Calculated properties

formula & symmetry & system & method & remark & result \\
\hline
In₃AsS₂ & Immm & neutral H interstitial defect, 30-site supercell & r²SCAN+SOC & - & N(E) within ~0.4 eV of EF 0.240 states/eV per atom \\
Y₂Fe₂CSi₂ & C2/m & - & PBEsol & - & N(E) within ~0.4 eV of EF 0.483 states/eV per atom \\
Sr₂FeNiO₆ (strontium iron nickel oxide) & Fm3̄m & neutral Ni vacancy, 40-site supercell & PBEsol & - & N(E) within ~0.4 eV of EF 0.703 states/eV per atom; net spin magnetization integrated over the cell 16.91 Bohr magnetons; maximum spin magnetic moment on a single atom 2.493 Bohr magnetons \\
Ta3Mo5 & I4mm & neutral Mo-on-Ta antisite (next to 10 Mo and 4 Ta), 32-atom cell & MGGAC & - & N(E) within ~0.4 eV of EF 0.502 states/eV per atom \\
intermetallic Mn₄Pd₃Ni & Fmmm & - & r2SCAN & - & N(E) within ~0.4 eV of EF 0.346 states/eV per atom; spin polarization near EF -22.00 %; maximum spin magnetic moment on a single atom 4.141 Bohr magnetons \\
fluorite-type PtAl₂ & Fm3̄m & substitutional Mn impurity at the Pt site, 1/8 substitution & PBEsol & - & N(E) within ~0.4 eV of EF 0.470 states/eV per atom; spin polarization near EF -5.40 %; net spin magnetization integrated over the cell 1.296 Bohr magnetons; maximum spin magnetic moment on a single atom 1.246 Bohr magnetons \\
MgAgF₄ (magnesium silver fluoride) & P2₁/c & neutral F vacancy (3-fold site), 24-site supercell & HSE06 & - & N(E) within ~0.4 eV of EF 0.184 states/eV per atom \\
intermetallic Zr₃Ir₂RhAl₃ & P31m & neutral antisite Al on the Zr sublattice, 27-site supercell & v2-sregTM & - & N(E) within ~0.4 eV of EF 0.567 states/eV per atom \\
Cr₅S₈ (chromium sulfide) & C2/m & neutral N interstitial defect, 26-site supercell & HSE06 & not the ground state; doubtful: the cells may be in different spin or electronic states, so their differences needn't come from the stated change & N(E) within ~0.4 eV of EF 0.116 states/eV per atom; spin polarization near EF 78.43 % \\
TiIrCoSi (titanium iridium cobalt silicide) & F4̄3m & substitutional As impurity at the Si site, 1/8 substitution & PBEsol & not the ground state; doubtful: the moment doesn't fit the electron count, so bands are partly filled on this k-mesh & N(E) within ~0.4 eV of EF 0.698 states/eV per atom; spin polarization near EF -37.99 %; net spin magnetization integrated over the cell 15.48 Bohr magnetons; maximum spin magnetic moment on a single atom 1.428 Bohr magnetons \\
U₂PtC₂ (uranium platinum carbide) & I4/mmm & substitutional La impurity at the U site, 1/10 substitution & PBEsol & - & N(E) within ~0.4 eV of EF 1.713 states/eV per atom; spin polarization near EF 49.26 %; net spin magnetization integrated over the cell 9.33 Bohr magnetons; maximum spin magnetic moment on a single atom 0.876 Bohr magnetons \\
intermetallic TaNb₂W₅ & I4/mmm & - & r2SCAN & - & N(E) within ~0.4 eV of EF 0.515 states/eV per atom \\
intermetallic Rh₃Al & P4/mbm & - & LDA & - & N(E) within ~0.4 eV of EF 0.879 states/eV per atom \\
2H-NbSe₂ & - & substitutional Bi impurity at the Se site, 1/36 substitution & rVV10 & doubtful: the cells may differ in a second way, such as a distortion that only some of them made, so their differences needn't come from the stated change & N(E) within ~0.4 eV of EF 0.733 states/eV per atom \\
Hf4FeP & P4/mcc & - & rMGGAC & - & N(E) within ~0.4 eV of EF 0.815 states/eV per atom \\
Ni4Cu3 & I4/mmm & - & r²SCAN+rVV10 & - & N(E) within ~0.4 eV of EF 0.854 states/eV per atom; spin polarization near EF -64.28 %; maximum spin magnetic moment on a single atom 0.683 Bohr magnetons \\
LiIrPb₂O₆ (lithium iridium lead oxide) & R3 & neutral Li self-interstitial, 30-site supercell & PBEsol & - & N(E) within ~0.4 eV of EF 0.410 states/eV per atom \\
La₂MnRh₃Sb₄ (lanthanum manganese rhodium antimonide) & C222 & substitutional Co impurity at the Rh site (5-fold site), 1/9 substitution & PBEsol & - & N(E) within ~0.4 eV of EF 0.589 states/eV per atom; spin polarization near EF -3.95 %; net spin magnetization integrated over the cell 10.38 Bohr magnetons; maximum spin magnetic moment on a single atom 3.429 Bohr magnetons \\
VSn₂TaTe₈ (vanadium tin tantalum telluride) & P2/m & - & v2-sregTM & - & N(E) within ~0.4 eV of EF 0.530 states/eV per atom; spin polarization near EF 20.37 %; maximum spin magnetic moment on a single atom 1.533 Bohr magnetons \\
Y8AuGe5 & I-4 & neutral Au-on-Ge antisite (site 1 of 2), 28-atom cell & PBEsol & - & N(E) within ~0.4 eV of EF 0.712 states/eV per atom \\
La₂PtGe₃ (lanthanum platinum germanide) & Pmm2 & - & BEEF-vdW & - & N(E) within ~0.4 eV of EF 0.489 states/eV per atom \\
Ca2RhPt3Si4 & C222 & Hf substituting for Ca, 1 in 6 & PBEsol & - & N(E) within ~0.4 eV of EF 0.394 states/eV per atom \\
intermetallic Ba₂Bi & I4/mmm & substitutional Sn impurity at the Bi site, doped with 10% tin & PBEsol & - & N(E) within ~0.4 eV of EF 0.598 states/eV per atom \\
MoRu₃Si₂ (molybdenum ruthenium silicide) & P4/mmm & substitutional Co impurity at the Ru site (13-fold site), 1/12 substitution & HSE06 & - & N(E) within ~0.4 eV of EF 0.268 states/eV per atom \\
intermetallic SrAu₂Zn₂ & I4/mmm & - & PBEsol & - & N(E) within ~0.4 eV of EF 0.410 states/eV per atom; Voigt–Reuss–Hill shear modulus 17.73 GPa; Young's modulus (Voigt–Reuss–Hill average) 49.28 GPa; elastic stiffness c11 90.47 GPa; elastic stiffness c12 55.08 GPa; elastic stiffness c13 72.26 GPa \\
rock-salt InTe & - & - & LDA & - & N(E) within ~0.4 eV of EF 0.415 states/eV per atom \\
SrPtCuAs2 & P4/nmm & neutral As interstitial, 30-atom cell & LDA & - & N(E) within ~0.4 eV of EF 0.292 states/eV per atom \\
Hf₂TiS₂Se₄ & P3̄m1 & neutral Ti vacancy, 36-site supercell & HSE06+D3(BJ) & - & N(E) within ~0.4 eV of EF 0.241 states/eV per atom \\
intermetallic Ni₂AuSn₄ & R3̄m & substitutional Cd impurity at the Au site, 1/4 substitution & PBEsol & - & N(E) within ~0.4 eV of EF 0.389 states/eV per atom \\
intermetallic Sc₃Zr₃FeBi₂ & P6̄2m & - & MGGAC & doubtful: the cells may differ in a second way, such as a distortion that only some of them made, so their differences needn't come from the stated change & N(E) within ~0.4 eV of EF 1.070 states/eV per atom \\
Ag₂ZnAlTe₄ (silver zinc aluminum telluride) & I4̄ & - & r²SCAN+SOC & - & N(E) within ~0.4 eV of EF 0.473 states/eV per atom \\
BaCaIr2N2 & P-4m2 & neutral Ir vacancy, 24-atom cell & PBEsol & - & N(E) within ~0.4 eV of EF 0.281 states/eV per atom \\